First-principles data

Task: estimate the r²SCAN result for a two-dimensional crystal of ZrWS4.
Answer: D(E) averaged from about 0.4 eV below to about 0.4 eV above EF 0.510 states/eV per atom

Task: estimate the SCAN result for Si5Ge2Sn3 [Cm] (remark: doubtful: it includes the strain energy of another functional's geometry).
Answer: formation energy 0.14 eV per atom

Q: What does PBE give for the silica(100) surface [P2_1] (slab thickness = 13.1 Å)?
A: The γ_surf is 1.72 J/m2.
When SiO2 (amorphous, fused silica) is measured, the mean surface energy is 0.3 J/m² (approximate, solid-vapour).

Task: estimate the PBE+D3(BJ) result for TiSSe [P3m1].
Answer: length of lattice vector a 3.415 Å and unit-cell edge length c 5.737 Å

Task: estimate the r²SCAN result for ZrGe3O8 [Pmmm].
Answer: calculated widest gap in the density of states around EF 1.772 eV and calculated highest occupied to lowest unoccupied eigenvalue gap 1.772 eV

Task: estimate the PBE+D3(BJ) result for ZrSnSe4 [P2/m].
Answer: cell volume per atom 25.0 Å³ per atom

Task: estimate the r²SCAN result for the D023 zirconium trialuminide(100) surface (slab thickness = 4.0 Å).
Answer: D(E) averaged from about 0.2 eV below to about 0.2 eV above EF 0.588 states/eV per atom

Q: What does PBEsol give for VNiSi [F-43m]?
A: The magnetic moment is 0.29 μ_B/atom.

Task: estimate the vdW-DF2 result for LiAg3H4F8 [R-3m] (remark: doubtful).
Answer: hole conductivity effective mass (directional harmonic mean) 8.297 mₑ

Task: estimate the PBEsol result for YSc2InN4 [I-4m2].
Answer: average electron effective mass 0.27 mₑ

Task: estimate the SCAN result for the (110) surface of AlN [Fm-3m] (8.6 Å film).
Answer: calculated bandgap energy 1.35 eV
As measured, bulk AlN (phase not stated) has a band gap of 6.2 eV (extrapolated to 0 K, Varshni fit).

Task: estimate the PBE result for the (11-20) surface of Al3As2Sb [P3m1] (8.3 Å film).
Answer: average distance from each atom to its closest neighbor 2.499 Å, separation of the film's two opposite outermost atomic planes 7.305 Å and minimum interatomic distance 2.449 Å

Task: estimate the vdW-DF-cx result for the Be3ZnS2Te2(11-20) surface [R3m] (slab thickness = 5.8 Å).
Answer: E_vac − E_CBM 4.23 eV

Q: What does PBEsol give for the Sn2GeSi(11-20) surface [P3m1] (film thickness: 8.4 Å, termination: H)?
A: The E_vac − E_CBM is 3.63 eV.

Q: What does PBE+D3(BJ) give for In2Ga4Se3S3 [Cm]?
A: The average electron effective mass is 0.14 mₑ.

Task: estimate the PBEsol result for the HfZrN2(110) surface [P4/mmm] (slab thickness = 6.9 Å).
Answer: work function φ 2.27 eV